DFT results

KTl [Cmce] by r²SCAN shifted to the HSE06 gap => refractive index along the a axis at 589 nm 2.10, refractive index n along [010] at λ = 589 nm 2.30, n$_{c}$(589 nm) 2.11
Tl3Ba2USe6 [C2/m] by r²SCAN+rVV10 shifted to the HSE06 gap => 589 nm refractive index along an indicatrix axis inclined at 5° to a 3.02, refractive index n along [010] at λ = 589 nm 3.05, refractive index at 589 nm nearly normal to the ab plane 3.33